Simulation summary

With HSE (33% exact exchange) defect and phase energies in mass action, we obtain for lithium-doped ZnTe containing 6 mol% MgTe, with a dopant concentration of 10^18.7 cm⁻³, after growth in 10^−2.5 bar of hydrogen at 925 °C and anion share 1 followed by annealing at 900 °C a solute supersaturation Δμ of -0.486 eV.